Q: What does HSE06 hybrid DFT give for ScIrGa(100) surface in Pnma (film 9.5 angstroms in thickness)?
A: The workfunction is 3.2 eV.

Q: What does HSE03 give for Mg3Pd4Al2(10-10) surface in P-3m1 (film 11.3 angstroms in thickness)?
A: The calculated energy gap is 0.0 eV.

Q: What does r2SCAN+rVV10 give for In3GaAl4As8 in Cm?
A: The calculated widest gap in the density of states around EF is 1.120 eV and the calculated HOMO-LUMO gap is 1.120 eV.

Q: What does r2SCAN+rVV10 give for aluminum on the nickel site in layered perovskite Rb2NiF4 (1-in-4 replacement)?
A: The total spin moment per cell is 1.002 μB and the largest local magnetic moment (spin contribution) is 1.717 μB.